Calculations on Hg on the Tl site (Hg$_{\mathrm{Tl}}$) in Li$_{2}$TlI$_{3}$ [P-4m2, no. 115] (1 out of 4) with r²SCAN yield a lattice constant a of 4.504 Å, a lattice constant c of 10.83 Å, a mean distance from the doped site to its 8 nearest neighbours of 3.638 Å and a change in volume per atom of 5.229 %.